Simulation summary

Task: estimate the r2SCAN + SOC result for orthorhombic C₆H₆NO₅P (Fdd2).
Answer: hole-band spin splitting 0.00 meV and spin-orbit-induced spin splitting in the conduction band 0.00 meV